Simulation summary

Task: estimate the RPBE on r2SCAN+rVV10 geometries result for a Pca2_1 Hf0.5Zr0.5O2(001) ferroelectric capacitor with Ir(001) electrodes under short-circuit boundary conditions (8 cation planes thick, ordered alloy, fcc Ir strained to fit the film, abrupt single-domain model, polarization counted from cubic fluorite) (remark: the same calculation in HSE06 missed its lab check; the electrode is strained by up to 7.4%; an electrode reconstructed).
Answer: Φ_n (P pointing away from the interface) 1.91 eV, electron barrier Φ_e at the interface with positive bound polarization charge 2.71 eV, Φ_p (P pointing away from the interface) 2.24 eV and hole barrier height for polarization directed toward the interface 1.44 eV

Q: What does PBEsol in Quantum ESPRESSO on r2SCAN+rVV10 geometries give for a tetragonal BaTiO3(001) thin film (space group P4mm) with gold (001) top and bottom electrodes shorted together (17 cation planes thick, ending in TiO2, fcc Au strained to fit the film, abrupt single-domain model) (remark: the same calculation in HSE06 missed its lab check; sensitive to the k-mesh; carriers spilled into the film in r2SCAN+rVV10, so barriers and fields reflect a pinned band edge, not the interface)?
A: The Φ_n (P pointing away from the interface) is -0.12 eV, the electron barrier Φ_e at the interface with positive bound polarization charge is -0.26 eV, the Φ_p (P pointing away from the interface) is 1.93 eV and the hole barrier height for polarization directed toward the interface is 2.07 eV.

Task: estimate the LDA on r2SCAN+rVV10 geometries result for a shorted metal-ferroelectric-metal structure of Pca2_1 HfO2(001) with W(110) as top and bottom electrodes (8 cation planes thick, bcc W strained to fit the film, abrupt single-domain model, polarization counted from cubic fluorite, with 1 O added for each outermost cation at its top interface, polarized toward the top interface) (remark: the same calculation in HSE06 missed its lab check).
Answer: Φ_n (P pointing away from the interface) 1.43 eV, electron barrier Φ_e at the interface with positive bound polarization charge 1.47 eV, Φ_p (P pointing away from the interface) 2.84 eV and hole barrier height for polarization directed toward the interface 2.81 eV

Task: estimate the PBEsol on r2SCAN+rVV10 geometries result for a tetragonal PbTiO3(001) thin film (space group P4mm) with chromium (001) top and bottom electrodes shorted together (16 cation planes thick, ending in TiO2 below and PbO above, bcc Cr strained to fit the film, abrupt single-domain model, polarized away from the top interface) (remark: the same calculation in HSE06 missed its lab check; sensitive to the k-mesh; carriers spilled into the film in r2SCAN+rVV10, so barriers and fields reflect a pinned band edge, not the interface).
Answer: Φ_n (P pointing away from the interface) -0.11 eV, electron barrier Φ_e at the interface with positive bound polarization charge -0.20 eV, Φ_p (P pointing away from the interface) 1.78 eV and hole barrier height for polarization directed toward the interface 1.87 eV